Simulation summary

compound & space group & system & theory & BEEF-vdW decomposition energy ΔEd (compound minus competing-phase mixture) [meV per atom] \\
\hline
Mg2Mo3O8 & P63mc, hexagonal & compare: mixture & BEEF-vdW against the same mixture & -116 \\
Sr23CePoTe7O48 & P-1, triclinic & compare: mixture & BEEF-vdW against the same mixture relaxed again & 13 \\